Computed values

Task: estimate the PBE+D3(BJ) result for a neutral missing O atom (v<sub>O</sub>) (site 1 of 4) in Si<sub>3</sub>CO<sub>8</sub> in C2 (24-atom cell).
Answer: calculated largest energy gap near the Fermi level 5.660 eV and calculated ε(lowest unoccupied) − ε(highest occupied) 5.660 eV